First-principles data

## Si3Sb4 (P63)
PBEsol results
density of states within about 0.4 eV of the Fermi level: 0.197 states/eV per atom
energy relative to the P63/m structure: -26.12 meV/atom